DFT results

[r2SCAN+D4] orthorhombic Cl5H4N (Imm2, No. 44): density = 1.63 g/cm³